We ran GGA-PBEsol on Ga2Se2Te (space group I4_1md) (-0.5% equibiaxial strain in (100)) (remark: doubtful) and found that its electron band mass is 0.34 m0. When tetragonal potassium manganese fluoride (space group I4/mcm) (under uniaxial strain of +3% in the [001] direction) is calculated with DFT-LDA (remark: not the ground state), the magnetic moment is 1.00 μB per atom.